Calculations on largely disordered PtY on amorphous ZrO2 with 4.5 O/nm² between them with r2SCAN meta-GGA (remark: a learned potential made the glass) yield a vacuum work function of the electrode cleaved from the insulator of 3.596 eV. With r2SCAN meta-GGA, we obtain for largely disordered AlIr on amorphous Al2O3 with 4.5 O/nm² between them (remark: a learned potential made the glass) a vacuum work function of the electrode cleaved from the insulator of 4.990 eV. Calculations on YSi3 in contact with a-HfO2 with r2SCAN meta-GGA (remark: a learned potential made the glass) yield a vacuum work function of the electrode cleaved from the insulator of 3.215 eV and an unrelaxed work of separation of 2.071 J/m². With r2SCAN meta-GGA, we obtain for largely disordered Ca3Mo in contact with a-HfO2, with 4.5 O/nm² at the interface (remark: a learned potential made the glass) a vacuum work function of the electrode cleaved from the insulator of 2.959 eV. Calculations on crystalline Ti3MoC4 on amorphous HfO2 with 4.5 O/nm² between them with r2SCAN meta-GGA (remark: a learned potential made the glass) yield a vacuum work function of the electrode cleaved from the insulator of 4.973 eV. With r2SCAN meta-GGA, we obtain for crystalline TiZrC2 in contact with a-Al2O3, with 4.5 O/nm² at the interface (remark: a learned potential made the glass) a vacuum work function of the electrode cleaved from the insulator of 4.544 eV. With r2SCAN meta-GGA, we obtain for crystalline Zr3MoC4 in contact with a-ZrO2, with 4.5 O/nm² at the interface (remark: a learned potential made the glass) a vacuum work function of the electrode cleaved from the insulator of 4.910 eV. Calculations on crystalline HfN in contact with a-Al2O3, with 7 O/nm² at the interface with r2SCAN meta-GGA (remark: a learned potential made the glass) yield a vacuum work function of the electrode cleaved from the insulator of 5.042 eV. Calculations on CrIr in contact with a-HfO2 with r2SCAN meta-GGA (remark: a learned potential made the glass) yield a vacuum work function of the electrode cleaved from the insulator of 4.389 eV and an unrelaxed work of separation of 2.890 J/m². Calculations on crystalline Pt3Hf in contact with a-HfSiO4, with 7 O/nm² at the interface with r2SCAN meta-GGA (remark: a learned potential made the glass) yield a vacuum work function of the electrode cleaved from the insulator of 5.172 eV and an unrelaxed work of separation of 2.441 J/m². Calculations on largely disordered CaNb in contact with a-HfSiO4, with 7 O/nm² at the interface with r2SCAN meta-GGA (remark: a learned potential made the glass) yield a vacuum work function of the electrode cleaved from the insulator of 2.739 eV. With r2SCAN meta-GGA, we obtain for Ru3Ta on amorphous HfO2 (remark: a learned potential made the glass) a vacuum work function of the electrode cleaved from the insulator of 4.339 eV and an unrelaxed work of separation of 2.501 J/m².